MnCo3Ga2 (space group P-3m1), -1.2% uniaxial strain along [1-100] by DFT-r2SCAN => DOS within ~0.4 eV of EF 0.605 states/eV per atom, largest local magnetic moment (spin contribution) 3.242 Bohr magnetons, E(ε) − E(0) 1.136 meV atom⁻¹, uniaxial stress (tension positive) -2.853 GPa